r²SCAN run on Si (silicon), Sb–Sb complex (Sb_Si–Sb_Si), net spin 0 μB at charge +2 and 1 μB at charge +1 (remark: the pair isn't bound at some charges; depends on the cell's size; such values missed their lab check) finished: emission FWHM at 0 K for electron capture in charge state +2 = 0.03 eV, photoluminescence linewidth at 0 K for recombination of a valence-band hole with the defect in charge state +1 = 0.04 eV
DD-r²SCAN run on 4H-silicon carbide, As–Sc complex (As_Si–Sc_Si), on the hexagonal site of Si and the quasi-cubic site of Si, net spin 1 μB at charge +1 and 0 μB at charge 0 (remark: such values missed their lab check) finished: emission FWHM at 0 K for electron capture in charge state +1 = 0.41 eV